First-principles data

When the (331) surface of Pt (Fm-3m) is measured, the work function is 5.12 eV ((331) face, relative to total-emission value 5.32 eV, field emission). When the (331) surface plane of Pt in No. 225 (unreconstructed, vicinal to (111)) is calculated with PBEsol (remark: not checked against measurements), the WF is 5.45 eV.
Experimentally, the (100) surface of W (Im-3m) has a work function of 4.56 eV ((100) face, effective value, above 2500 K, surface ionization). When the (100) surface of W in Im-3m (unreconstructed) is calculated with r2SCAN+rVV10 on rescaled PBEsol geometries (remark: not checked against measurements), the WF is 4.21 eV.
We ran PBEsol on the (3 3 -1) surface of Ir in Fm-3m (unreconstructed, vicinal to (110)) (remark: not checked against measurements) and found that its WF is 5.16 eV.